Simulation summary

gaseous SiEtF, name: ethylfluorosilicon; r2SCAN-D4//ωB97X-D3(BJ) (remark: not checked against measurements); vertical ionization energy: 8.56 eV; IE_ad: 8.24 eV; electron affinity (vertical): 0.52 eV; vertical detachment energy of the anion: 0.79 eV
5-layer stack of WS2 in AbA CaC AbA BcB CaC stacking, stacking order: bottom → top, anions: uppercase; optB86b-vdW (remark: not checked against measurements); site-averaged electrostatic potential difference φ_2 − φ_1 (layers indexed bottom to top): 63.9 mV; site-averaged electrostatic potential difference φ_3 − φ_2 (layers indexed bottom to top): -57.1 mV; site-averaged electrostatic potential difference φ_4 − φ_3 (layers indexed bottom to top): -57.7 mV; site-averaged electrostatic potential difference φ_5 − φ_4 (layers indexed bottom to top): -64.3 mV
m-ZrO2, Li atom occupying a Zr lattice site (Li_Zr), spin magnetic moments of 1 and 0 μB in charge states 0 and -1, respectively; HSE06 + one-dimensional multiphonon theory (remark: such values missed their lab check badly, and real capture can be far faster); direct multiphonon electron capture cross-section at 300 K, charge state 0: 4.7e-23 cm²; direct multiphonon electron capture cross-section at 150 K, charge state 0: 2.6e-24 cm²; direct multiphonon electron capture cross-section at 450 K, charge state 0: 8.9e-22 cm²; direct multiphonon electron capture coefficient at 300 K for the defect in charge state 0: 3.1e-16 cm³/s; activation energy of the electron capture cross-section near 300 K, charge state 0: 0.16 eV
initially bare NiAl(110), after adsorbing 13.0 F per nm², 0.92 nm² cell; r2SCAN+rVV10 (remark: a rebuilt layer, which a real surface needn't reach; from a provisional projection); average Al-Ni back-bond ICOHP before surface modification (bonds that stay intact, surface Al that receives 1 added F): -1.30 eV; final-state average ICOHP of the unbroken back bonds to Ni of surface Al atoms having 1 added F neighbors: -1.39 eV
silicon (amorphous, hydrogenated, 10 at.% H, cell formula H12Si108), reaction Si-Si + NH3 → Si-NH2 + H-Si of one molecule with one Si-Si bond, selected typical bond: 2.37 Å, target Si coordination: 4 Si, leaving Si coordination: 4 Si, angles to the bond at the leaving atom: 90°, 96°, 116°; transition-state theory on r2SCAN+rVV10 (remark: not checked against measurements; a learned potential made the glass; other bonds change too; the highest of 2 saddles; includes the molecule's move from another atom, where it may react more easily; no tunnelling or back reaction); log10(A/s⁻¹) at 25 °C (ZPE term included in A): 12.7; log10 rate coefficient (s⁻¹, molecule already at the bond, 400 °C): 6.7; log10(A/s⁻¹) at 400 °C (ZPE term included in A): 12.7; log10 rate coefficient (s⁻¹, molecule already at the bond, 900 °C): 9.2; log10(A/s⁻¹) at 900 °C (ZPE term included in A): 12.7
HfO2 (Pbcn, SG 60) with nickel at 3.12% of cation sites, charge neutrality being kept by oxygen vacancies at 1.56% of oxygen sites, fully relaxed, single Hf31NiO63 SQS; HSE06 on r2SCAN+rVV10 geometries (remark: not checked against measurements); highest occupied energy level vs. that of the polar Pca2_1 polymorph, aligned on the anions: 0.09 eV; ΔE_CBM vs polar Pca21 phase (anion alignment): -0.04 eV
hydroxylated hexagonal La2O3(0001), with 10.0 OH per nm², surface O atom (bonded to H and 2 La, and to Hf of the adsorbate; level with the adsorbate-free surface's top heavy atom) beside the adsorbed product of the step O-H* + O-Hf(NEtMe)3* → (O)2Hf(NEtMe)2* + HNEtMe (earlier: Hf(NEtMe)4 binds at O-H and loses NEtMe as HNEtMe), coverage 0.83 per nm²; PBEsol ΔSCF on r2SCAN+rVV10 geometries (remark: its lab check passed, but had no case like this; one of several forms of this termination; the surface is metastable, as it has a lower form; the product may have lower forms; a little less sure, as it converged slowly); O 1s BE (vs. E_vac of the adsorbate-free surface, one-point calibration to experiment): 534.90 eV
F-43m InP host with carbon incorporated at 3.7% of the phosphorus lattice positions (7.3×10²⁰ cm⁻³), neutral dopants in a periodic supercell, lattice constants fixed at the undoped r2SCAN+rVV10 values, without SOC; HSE06 on r2SCAN geometries (remark: this method missed its lab check); Burstein–Moss shift ΔE_BM (undoped host, rigid bands, same hole concentration): 0.382 eV; conductivity effective mass of the undoped host with the same number of holes in the rigid-band model: 0.500 mₑ; unscreened Drude plasma frequency of the pure host with equivalent rigid-band hole doping: 1.42 eV
gaseous SiF3(NHtBu), name: (tert-butylamino)trifluorosilane; ωB97M-V//ωB97X-D3(BJ) (remark: the ion is at best metastable); Si 3p weight in the excess-electron MO of the relaxed anion: 36 %; Si 3s weight in the excess-electron MO of the relaxed anion: 28 %; F 2p weight in the excess-electron MO of the relaxed anion: 18 %; fraction of the excess-electron orbital not spanned by the occupied free-atom shells at the anion equilibrium geometry: 9 %; r_rms (added-electron orbital, anion at its optimized geometry): 1.8 Å
InGaZnO4 (P2/m, no. 10), Ga vacancy neighboring H at an interstitial site (V_Ga–H_i), Ga and Zn ordered in rows, charge -1, spin 1/2, about C1 symmetry, nucleus: Zn with 4 O at 1.96 to 2.00 Å, 2.0 Å from the atom with the most spin; HSE (remark: this charge is never the stable one; the isotropic part lacks core polarization); ⁶⁷Zn principal hyperfine coupling constant (smallest in magnitude): -14.2 MHz; ⁶⁷Zn HFC tensor eigenvalue of intermediate magnitude: -14.9 MHz; zinc-67 hyperfine interaction along the principal axis of strongest coupling: -18.3 MHz
Ru(0001)-(2×2)-O (0.25 ML, hcp sites), reaction Ru(EtCp)2 → C14H17Ru* + H* (by C-H scission, with the H going to the surface's O; Ru(EtCp)2 = bis(ethylcyclopentadienyl)ruthenium), 1.01 nm² supercell; r2SCAN+rVV10 (remark: the saddle covers only part of the step); H–O separation at the saddle point for the bond that forms: 1.42 Å; C–H separation at the saddle point for the bond that breaks: 2.41 Å; lower bound on ν_imag of the transition state: 608 cm-1
surface reaction MoF5(ads) + Si(ads) → MoF4(ads) + SiF(ads) on Mo(110); harmonic transition-state theory on optB88-vdW//rev-vdW-DF2 (remark: the same calculation in rev-vdW-DF2 missed its lab check on barriers); log10(k_f/s⁻¹) at 200 °C, per site at unit coverages: 5.4; log10(k_f/s⁻¹) at 300 °C, per site at unit coverages: 6.8; log10(k_f/s⁻¹) at 400 °C, per site at unit coverages: 7.7; base-10 logarithm of the per-site reverse rate constant in s⁻¹ at 300 °C and unit coverages: -0.7
gaseous N(OH), name: hydroxonitrogen; ωB97M-V//ωB97X-D3(BJ) (remark: more diffuse functions might bind the anion more; the ion is at best metastable); N 2p weight in the excess-electron MO of the relaxed anion: 90 %; fraction of the excess-electron orbital not spanned by the occupied free-atom shells at the anion equilibrium geometry: 4 %; r_rms (added-electron orbital, anion at its optimized geometry): 1.3 Å
YCuP2 (P4/nmm, no. 129), r2SCAN-optimized geometry; r2SCAN + Boltzmann transport with a constant mean free path (remark: not checked against measurements); three-axis average of the transverse orbital MR at a field-mean free path product of 100 T nm: 0.77 %; three-axis average of the transverse orbital MR at a field-mean free path product of 1000 T nm: 40 %; orbital LMR at B × MFP = 100 T nm (mean of three axes): 0.12 %; orbital LMR at B × MFP = 1000 T nm (mean of three axes): 1.7 %
gaseous Pd(MeCp)2; PBE0-D3(BJ) (remark: a ground state's spin is unsure); d_min(Pd-C), central atom to ligand: 2.358 Å; upper end of the range of central Pd to ligand C distances: 2.370 Å; q_IAO of the central Pd: 0.82 e; Bader charge of the central Pd atom: 0.50 e
gas-phase reaction Nb2F10 → 2 NbF5; ωB97M(2)//PBE0-D3(BJ) (remark: not checked against measurements); dissociation enthalpy (T = 298 K): 97.3 kJ/mol